First-principles data

SiClI_ads → SiI_ads + Cl_ads on silicon-terminated NbSi2(10-12) by r2SCAN+rVV10//rev-vdW-DF2 (remark: the same calculation in rev-vdW-DF2 missed its lab check) → activation barrier from the adsorbed reactant 0.38 eV
SiMeCl3 adsorbed on bare C54-TiSi2(001), coverage 0.64 per nm², intact by r2SCAN+rVV10 (remark: the thin slab distorts; the surface is metastable, as it has a lower form; at best metastable, as a reacted form is lower in r2SCAN+rVV10) → deformation energy of the surface 0.06 eV, deformation energy of the adsorbate 0.08 eV, interaction energy of the deformed adsorbate and surface -0.96 eV, nonlocal dispersion term of the adsorption energy -0.41 eV